Calculated properties

triclinic Bi2CsH2Rb (space group P1, triclinic) was studied in PBEsol+D3(BJ) (remark: doubtful: it includes the strain energy of another functional's geometry), where its mixing enthalpy with respect to C2/m CsBiH and C2/m RbBiH equals 5.613 meV atom⁻¹.